First-principles data

HSE06 predicts that silicon at the hafnium position paired with sulfur at the oxygen position in monoclinic hafnia (charge -1, spin 1/2, on the O site with 4 Hf at a mean 2.20 Å, about C1 symmetry, nucleus: O with 1 Si at 1.70 Å and 2 Hf at 2.12 to 2.13 Å, 1.7 Å from the atom with the most spin) (remark: this charge is never the stable one) has a principal component of A(¹⁷O) with the smallest absolute value of -49.7 MHz, a ¹⁷O principal hyperfine coupling constant (middle by magnitude) of -50.8 MHz, an oxygen-17 hyperfine interaction tensor eigenvalue farthest from zero of -71.4 MHz and a core correction A_1c to the ¹⁷O Fermi-contact hyperfine coupling of 4.43 MHz.